| formula | space group | functional | remark | energy of mixing from RbInBiH and RbAlBiH in the P3m1 structure [meV/atom] |
|---|---|---|---|---|
| Rb4Al3InBi4H4 | P3m1 | PBEsol+D3(BJ) | doubtful: it includes the strain energy of another functional's geometry | 0.213 |